First-principles data

Formula & Symmetry & System & Functional & Remark & Result & measured \\
\hline
trigonal NiCu$_5$ intermetallic & P$\bar{3}$m1 & (11$\bar{2}$0) surface plane, 6.3 Å film & PBEsol & - & net magnetic moment μ 0.05 μ_B/atom & - \\
Pt2CoNiGa2 & P-1 & - & r²SCAN & - & DOS near E$_F$ (about ±0.4 eV) 0.399 states/eV per atom; degree of spin polarisation around E$_F$ -24.71 %; largest atomic spin magnetic moment 1.768 μB; mixing energy relative to PtNiGa and PtCoGa in the C2/m structure -4.515 meV per atom & - \\
HfZrCu3 & Cmcm & (010) surface, 12.6 Å film & r²SCAN & - & ⟨d$_{NN}$⟩ 2.561 Å; geometric slab thickness excluding atomic radii 10.30 Å; shortest interatomic contact 2.414 Å & - \\
monoclinic ordered SiS$_{0.5}$Se$_{1.5}$ & Cm & point defect I$_\text{Se}$ (site 1 of 3), 1 in 24 & rVV10 & doubtful: the moment doesn't fit the electron count, so bands are partly filled on this k-mesh & net spin magnetic moment per cell 0.750 μB; largest atomic spin magnetic moment 0.090 μB & - \\
tetragonal hafnium antimonide (Hf$_2$Sb) & I4/mmm & (001) surface plane, 14.2 Å film & HLE17 & - & calculated bandgap 0.00 eV & - \\
trigonal barium strontium ruthenium oxide (Ba$_3$SrRu$_2$O$_9$) & P$\bar{3}$m1 & point defect Ir$_\text{Ru}$, 1 in 6 & PBEsol & doubtful & cell parameter a 5.812 Å; c-axis lattice parameter 7.391 Å; average distance from the impurity site to the 6 nearest atoms 1.948 Å; lattice volume change on a per-atom basis 2.105 % & - \\
h-WO$_3$ & P6/mmm & point defect Cu$_\text{W}$, 1 in 6 & HSE06 & - & calculated HOMO-LUMO gap 0.000 eV & - \\
tetragonal Co$_2$CaB$_2$N & I4/mmm & - & PBEsol+DMFT & - & maximum dynamically screened moment of a d shell in the paramagnetic state 0.302 μB; largest equal-time local magnetic moment of any d shell 1.433 μB & - \\
Ti4CoZn3 & P4/mmm & (110) surface, 8.5 Å film & HSEsol & - & calculated bandgap 0.00 eV & - \\
orthorhombic calcium aluminum silicide (Ca$_4$Al$_3$Si) & Pmm2 & point defect As$_\text{Si}$, 1 in 4 & r²SCAN+SOC & - & DOS near E$_F$ (about ±0.4 eV) 0.514 states/eV per atom & - \\
rhombohedral B$_4$P$_2$AsSb & R3m & neutral point defect V$_\text{P}$ (site 2 of 2), 72-atom cell, from the pure elements & MACE-MPA-0 (machine-learned potential) & - & formation energy E$_f$ 3.64 eV & - \\
monoclinic W$_3$NbSe$_4$Te$_4$ & Pm & neutral point defect Nb$_\text{Te}$ (site 2 of 4), 24-atom cell & r²SCAN+rVV10 & - & average displacement of first-nearest-neighbor atoms away from the defect site -0.181 Å; displacement d$_{max}$ of the most displaced host atom 0.340 Å & - \\
Pd & - & (311) surface plane, 3.5 Å film & PBEsol & - & surface energy σ 1.94 J/m^2 & Pd (fcc, Fm-3m): mean surface energy 2.1 J/m² \\
tetragonal Hf$_2$In$_5$ intermetallic & P4/mbm & (100) surface plane, 5.1 Å film & r²SCAN & - & surface energy σ 1.05 J/m^2 & - \\
Zr8Al2C3N3 & P-3m1 & neutral N vacancy (site 1 of 2), 48-atom cell, from the pure elements & MACE-MPA-0 (machine-learned potential) & - & formation energy E$_f$ 2.85 eV & - \\
trigonal Pb$_6$STe$_5$ & P$\bar{3}$m1 & point defect Bi$_\text{Pb}$ (site 2 of 3), 1 in 24 & HSE06 & doubtful: it includes the strain energy of another functional's geometry & ΔE$_{sub}$ 1.23 eV & - \\
monoclinic cadmium mercury zinc telluride (Cd$_2$Hg$_4$ZnTe$_7$) & Cm & point defect Sb$_\text{Te}$ (site 4 of 7), 1 in 21 & r²SCAN & - & cell parameter a 7.953 Å; lattice parameter b 4.591 Å; c-axis lattice parameter 26.48 Å; average distance from the impurity site to the 4 nearest atoms 2.702 Å; lattice volume change on a per-atom basis -0.148 % & - \\
triclinic CuAsO$_2$ & P$\bar{1}$ & 2D sheet, 3 layers & r²SCAN+D3(BJ) & - & orientationally averaged effective hole mass (harmonic average) 0.901 mₑ & - \\
orthorhombic scandium indium nitride (Sc$_2$InN) & Cmcm & (001) surface plane, 11.2 Å film & r²SCAN & - & ⟨d$_{NN}$⟩ 2.370 Å; geometric slab thickness excluding atomic radii 9.711 Å; shortest interatomic contact 2.153 Å & - \\
rhombohedral Sc$_2$SiTe & R$\bar{3}$m & (10$\bar{1}$0) surface plane, 5.7 Å film & LDA & - & DOS near E$_F$ (about ±0.2 eV) 1.025 states/eV per atom & - \\
monoclinic AlGa$_2$B$_2$P$_5$ & Cm & - & PET-OMat-S (machine-learned potential) & - & modulus of rigidity (Hill average) 68.70 GPa; VRH-averaged elastic modulus E 168.1 GPa; highest Γ-point phonon frequency of the simulation cell 685.9 cm^-1; mixing energy relative to Ga$_2$Al$_3$P$_5$ and Ga$_2$B$_3$P$_5$ in the Cm structure 49.32 meV per atom; ν$_H$ 0.223; theoretical Vickers hardness (H$_v$, empirical model) 10.37 GPa & - \\
rhombohedral Sr$_2$CuGa intermetallic & R3m & - & r²SCAN+D3(BJ)-ATM & - & DOS near E$_F$ (about ±0.4 eV) 0.749 states/eV per atom & - \\
tetragonal ordered Mg$_{0.2}$Hg$_{0.4}$Zn$_{0.4}$Se & I$\bar{4}$m2 & (100) surface plane, 6.2 Å film & PBEsol & - & electron affinity (EA) 4.22 eV & - \\
orthorhombic copper platinum antimonide (CuPtSb) & Cmce & (110) surface plane, 9.8 Å film & r²SCAN+D3(BJ) & - & work function 4.59 eV & - \\